bare MgO (100) substrate, surface O atom (bonded to 5 Mg, and to Si of the adsorbate; 0.2 Å above the adsorbate-free surface's top heavy atom) beside intact adsorbed SiF4, adsorbed at an areal density of 0.71/nm² by r²SCAN+rVV10 → shortest bond length O-Mg 2.24 Å, longest bond length O-Mg 2.31 Å, bond length O-Si (to the adsorbate) 1.64 Å